DFT results

TiNbAl2 [P4/mmm], 1 + 1 superlattice by PET-OMat-S (machine-learned potential) → mean atomic volume 16.6 Å3/atom
YSiGe [P6/mmm], 4 + 4 superlattice by HSE06 → calculated band gap Eg 0.00 eV
CdSiO3 (cadmium metasilicate) [Pm-3m] by AFQMC → bulk modulus B0 259 GPa
Co4ZrTiSi4 [P4/mmm], m/n superlattice, m = 1, n = 1 by LDA → D(E) averaged from about 0.4 eV below to about 0.4 eV above EF 0.631 states/eV per atom